| Formula | Symmetry | Functional | Result |
|---|---|---|---|
| monoclinic CdV2Se4 (cadmium vanadium selenide) | C2/m, No. 12 | PBEsol | near-Fermi-level density of states (DOS, window half-width ≈ 0.2 eV) 0.462 states/eV per atom |
| orthorhombic CaVS3 (calcium vanadium sulfide) | Pnma, No. 62 | OFR2 | net magnetization 0.20 μB per atom |